DFT results

Within r2SCAN, YScRhIr (No. 216) is found to have an absorption of a small sphere in water (400 to 700 nm) of 24 μm²/μm³ and an absorption of a small sphere in water (700 to 1350 nm) of 4.6 μm²/μm³.
Within r2SCAN, Ca₄ScPd₅ (No. 123) is found to have an absorption of a small sphere in water (400 to 700 nm) of 39 μm²/μm³ and an absorption of a small sphere in water (700 to 1350 nm) of 4.1 μm²/μm³.